Computed values

Compound & Case & Functional & Remark & Log10 of the uptake rate on TiN(100) over that on SiO2 (150 °C) \\
\hline
TiN(100) (bare) versus OH-terminated a-SiO2 at 4.1 per nm² & initial uptake of tricarbonyl(trimethylenemethane)ruthenium after the inhibitor butylamine (100 Pa; a full layer wherever it stays), precursor pressure of 10 Pa & transition-state theory on optB88-vdW//r2SCAN+rVV10 (no better than guessing on published processes) & r2SCAN+rVV10 missed its lab check on sticking probabilities; first steps on ideal surfaces, not a film's selectivity; one patch of a glass that a learned potential made; the reference surface relaxed to a lower form; the slab has a lower form; this approach missed its lab check on selectivity; uptake on TiN(100) may be too low & -43.8 \\